DFT results

* the reaction MoOCl4(g) + 2 NH3(g) → Mo(s) + N2(g) + 4 HCl(g) + H2O(g): CCSD(T) with measured sublimation enthalpies ΔH_rxn(298 K) 0.08 eV
* net process consuming one RuF5(g) and 5/6 (CH3)3CNH2(g) and producing 5/6 CH3CCH(g), 5/6 HCN(g) and 5 HF(g) per atom of solid Ru deposited: ωB97M-V with measured sublimation enthalpies (remark: this method missed its lab check) ΔH_rxn(298 K) -1.82 eV